Q: What does r2SCAN give for MgPdTb₂ [Fm3̄m]?
A: The ρ is 7.79 g/cc, the formation energy ΔEcp relative to the most competing phases is 138 meV atom⁻¹ and the density of states at the Fermi energy is 0.44 per eV per atom.

Q: What does r2SCAN+rVV10 give for CsF₃HfO [Pmmm]?
A: The ρ is 5.77 g/cc, the formation energy ΔEcp relative to the most competing phases is 118 meV atom⁻¹ and the cohesion energy is 5.83 eV atom⁻¹.

Q: What does r2SCAN+rVV10 give for ScTe₂Tl [R3̄m]?
A: The ρ is 6.70 g/cc, the formation energy ΔEcp relative to the most competing phases is -50 meV atom⁻¹ and the cohesion energy is 3.95 eV atom⁻¹.

Task: estimate the r2SCAN+rVV10 result for Hg₂Sb₂Te₃ [R3̄m].
Answer: ρ 7.98 g/cc, formation energy ΔEcp relative to the most competing phases 48 meV atom⁻¹, cohesion energy 2.16 eV atom⁻¹ and density of states at the Fermi energy 0.14 per eV per atom

Task: estimate the r2SCAN result for La₂O₄Zn [I4/mmm].
Answer: ρ 6.60 g/cc, formation energy ΔEcp relative to the most competing phases 69 meV atom⁻¹ and cohesion energy 5.99 eV atom⁻¹

Q: What does PBEsol give for N₃Nd₂Th [I4/mmm]?
A: The ρ is 9.32 g/cc and the density of states at the Fermi energy is 0.23 per eV per atom.

Q: What does r2SCAN+rVV10 give for CuTiS2 [Pm]?
A: The ρ is 4.40 g/cc, the cohesion energy is 4.89 eV atom⁻¹ and the density of states at the Fermi energy is 0.199 per eV per atom.

Task: estimate the r2SCAN+rVV10 result for Al₂As₂MgTe₂ [P3̄m1].
Answer: ρ 4.37 g/cc, formation energy ΔEcp relative to the most competing phases 92 meV atom⁻¹, cohesion energy 3.48 eV atom⁻¹ and density of states at the Fermi energy 0.02 per eV per atom

Q: What does r2SCAN give for Rb4(NO2)I3 [C2]?
A: The ρ is 3.29 g/cc, the formation energy ΔEcp relative to the most competing phases is 5 meV atom⁻¹ and the cohesion energy is 3.14 eV atom⁻¹.

Task: estimate the r2SCAN+rVV10 result for CuHoSb₂ [P4/nmm].
Answer: ρ 8.84 g/cc, formation energy ΔEcp relative to the most competing phases 2 meV atom⁻¹ and density of states at the Fermi energy 0.29 per eV per atom

Task: estimate the r2SCAN result for NaBaAu4 [P6/mmm].
Answer: ρ 10.72 g/cc, formation energy ΔEcp relative to the most competing phases 51 meV atom⁻¹, cohesion energy 3.35 eV atom⁻¹ and density of states at the Fermi energy 0.24 per eV per atom

Task: estimate the r2SCAN result for BiCdHSr [P3m1].
Answer: ρ 6.75 g/cc, formation energy ΔEcp relative to the most competing phases 10 meV atom⁻¹ and cohesion energy 2.42 eV atom⁻¹

Task: estimate the r2SCAN+U result for CeCrF₆ [R3̄].
Answer: ρ 5.49 g/cc and formation energy ΔEcp relative to the most competing phases 57 meV atom⁻¹

Q: What does r2SCAN give for Ag₃KO₂ [Ibam]?
A: The ρ is 6.03 g/cc and the cohesion energy is 3.03 eV atom⁻¹.

Q: What does r2SCAN give for ThY₃ [Pm3̄m]?
A: The ρ is 6.31 g/cc, the formation energy ΔEcp relative to the most competing phases is 76 meV atom⁻¹, the cohesion energy is 4.50 eV atom⁻¹ and the density of states at the Fermi energy is 1.28 per eV per atom.

Experiment gives O4SrW (scheelite, I41/a) a density of 6.35 g/cm³ (calculated from X-ray cell).
Q: What does r2SCAN give for O₄SrW [P4/nbm]?
A: The ρ is 6.38 g/cc and the cohesion energy is 6.37 eV atom⁻¹.

Experimentally, RuSi (Pm-3m) has a density of 8.5 g/cm³ (β, B2).
Task: estimate the PBE result for CsCl-type RuSi [Pm3̄m].
Answer: ρ 8.47 g/cc, formation energy ΔEcp relative to the most competing phases 7 meV atom⁻¹, cohesion energy 6.29 eV atom⁻¹ and density of states at the Fermi energy 0.14 per eV per atom

Task: estimate the r2SCAN result for CaIn4Pb4 [I4/mmm].
Answer: ρ 8.45 g/cc, cohesion energy 2.67 eV atom⁻¹ and density of states at the Fermi energy 0.475 per eV per atom

Experiment gives KNbO3 (Amm2) a density of 4.59 g/cm³ (298 K).
Q: What does r2SCAN give for KNbO3 [Pnma]?
A: The ρ is 4.60 g/cc, the formation energy ΔEcp relative to the most competing phases is -62 meV atom⁻¹ and the cohesion energy is 5.94 eV atom⁻¹.

Task: estimate the r2SCAN result for Cr₂LiO₆W [R3].
Answer: ρ 6.46 g/cc, formation energy ΔEcp relative to the most competing phases 87 meV atom⁻¹ and cohesion energy 5.65 eV atom⁻¹

Q: What does r2SCAN+rVV10 give for Cs2CrCl6 [Fm-3m]?
A: The ρ is 3.43 g/cc, the formation energy ΔEcp relative to the most competing phases is 31 meV atom⁻¹ and the cohesion energy is 3.29 eV atom⁻¹.

Q: What does vdW-DF-cx give for I₂S₂ScY [Pmm2]?
A: The ρ is 4.01 g/cc and the formation energy ΔEcp relative to the most competing phases is 28 meV atom⁻¹.

Task: estimate the r2SCAN+rVV10 result for Pt₃Ta [P2₁/m].
Answer: ρ 20.60 g/cc, formation energy ΔEcp relative to the most competing phases -97 meV atom⁻¹, cohesion energy 7.45 eV atom⁻¹ and density of states at the Fermi energy 0.32 per eV per atom

Q: What does r2SCAN give for Cd₂K₂O₇Si₂ [P3̄1m]?
A: The ρ is 4.62 g/cc, the formation energy ΔEcp relative to the most competing phases is -2 meV atom⁻¹ and the cohesion energy is 4.84 eV atom⁻¹.

Task: estimate the r2SCAN result for NbRhZn₂ [Fm3̄m].
Answer: ρ 9.40 g/cc, cohesion energy 3.87 eV atom⁻¹ and density of states at the Fermi energy 1.013 per eV per atom

Task: estimate the r2SCAN result for Al₃B₁₀Mo₂ [C2/m].
Answer: ρ 4.95 g/cc, formation energy ΔEcp relative to the most competing phases 24 meV atom⁻¹, cohesion energy 5.79 eV atom⁻¹ and density of states at the Fermi energy 0.21 per eV per atom

Task: estimate the r2SCAN result for BaOP₂Ti₂ [P4/mmm].
Answer: ρ 4.53 g/cc, formation energy ΔEcp relative to the most competing phases 49 meV atom⁻¹, cohesion energy 5.35 eV atom⁻¹ and density of states at the Fermi energy 0.28 per eV per atom

Q: What does r2SCAN+rVV10 give for AgBr₄Cl₂Cs₂Ge [P4/mmm]?
A: The ρ is 4.62 g/cc, the formation energy ΔEcp relative to the most competing phases is 11 meV atom⁻¹, the cohesion energy is 3.05 eV atom⁻¹ and the density of states at the Fermi energy is 0.13 per eV per atom.

Task: estimate the r2SCAN result for AlTi₃Zn [Cmmm].
Answer: ρ 4.88 g/cc, cohesion energy 4.12 eV atom⁻¹ and density of states at the Fermi energy 0.634 per eV per atom

In experiments on BF4K (orthorhombic, Pnma), the density is 2.498 g/cm³.
Q: What does r2SCAN+rVV10 give for BF₄K [Cmcm]?
A: The ρ is 2.31 g/cc, the formation energy ΔEcp relative to the most competing phases is 33 meV atom⁻¹ and the cohesion energy is 5.05 eV atom⁻¹.

Q: What does r2SCAN give for C₂O₂Tl [C2/m]?
A: The ρ is 5.21 g/cc, the formation energy ΔEcp relative to the most competing phases is 281 meV atom⁻¹ and the cohesion energy is 5.26 eV atom⁻¹.

Q: What does r2SCAN give for AsHNiSc [P6̄m2]?
A: The ρ is 6.10 g/cc, the cohesion energy is 4.32 eV atom⁻¹ and the density of states at the Fermi energy is 0.227 per eV per atom.